At the AK13 level, LiCaScF6 [P-6] shows a mean clamped-ion dielectric constant of 2.409, a static refractive index n(0) averaged over directions of 1.552 and a linear birefringence (e-ray index minus o-ray index) of 0.048.
At the r²SCAN+D3(BJ) level, Zn2SiO4-V shows a mean clamped-ion dielectric constant of 3.616 and a static refractive index n(0) averaged over directions of 1.902. As measured, it has a refractive index of 1.77 (beta (modified spinel), at 589 nm, greatest principal value).